Computed values

formula; space group; functional; result
Bi2VAlO6; P4/mmm; vdW-DF2; "density of states within about 0.2 eV of the Fermi energy 0.300 states/eV per atom; spin polarisation of the electronic states near the Fermi level 72.67 %; maximum site-projected spin moment 1.508 Bohr magnetons"
Ir2Co2PtAl5; C2/m; DFT (r2SCAN); density of states within about 0.2 eV of the Fermi energy 0.306 states/eV per atom